[OFR2] uranous-uranic oxide (U₃O₈) in P-31m: net spin moment = 0.18 μB per atom